Simulation summary

Task: estimate the r2SCAN meta-GGA result for PdAgSn (P4/nmm).
Answer: resistivity × MFP, worst axis 12.7 ×10⁻¹⁶ Ω m²

Task: estimate the r2SCAN+rVV10 shifted to the HSE06 gap result for PaHS2 (R3m).
Answer: calculated blueshift of the absorption onset from the bandgap 0.37 eV, threshold energy for direct absorption of 10 per micrometer 2.94 eV, direct absorption coefficient at 589 nm 0.00 per μm and photovoltaic efficiency limit of a 0.5 μm film from direct optical transitions 7.9 %

Q: What does r2SCAN+rVV10 shifted to the HSE06 gap give for Rb4La3USe8 (R-3m)?
A: The refractive index in the long-wavelength limit is 2.26, the electronic part of the relative permittivity (ε_el) is 5.09, the real part of the complex refractive index at 589 nm is 2.16, the optical birefringence (λ → ∞) is 0.176, the Δn(589 nm) is 0.031 and the threshold energy for direct absorption of 1 per micrometer is 1.33 eV.

Task: estimate the r2SCAN+rVV10 result for RbErMgCl6 (P-31c).
Answer: valence-band hole effective mass within the ab plane 5.0 m_0 and hole effective mass along the c axis 19 m_0

Task: estimate the HSE06 hybrid DFT result for K2FeO3 (C2/c).
Answer: largest magnitude of the magnetisation integrated over one Fe-centred atomic sphere 3.10 Bohr magnetons and largest magnitude of the magnetisation integrated over one O-centred atomic sphere 0.25 Bohr magnetons

Q: What does r2SCAN+rVV10 give for Tl2ZrSe3 (P21/m)?
A: The average Tl Bader charge is 0.56 e, the average Zr Bader charge is 2.02 e and the average Se Bader charge is -1.05 e.

Task: estimate the r2SCAN+rVV10 result for LiTl2PS4 (Fddd).
Answer: in-plane electron effective mass 0.62 m_0, electron density-of-states effective mass 3.2 m_0, N_c at room temperature 1.4e+20 per cm³, energy separation between the two lowest conduction bands 0.05 eV, hole effective mass 1.5 m_0 and in-plane effective mass of holes 1.1 m_0

Q: What does r2SCAN + SOC give for Cs2KMg2F7 (I4/mmm)?
A: The energy separation of the spin-split valence bands is 0.00 meV, the linear spin-splitting coefficient for holes is 0.00 eV Å, the magnitude of the conduction-band spin splitting is 0.00 meV and the spin-splitting strength α in the conduction band is 0.00 eV Å.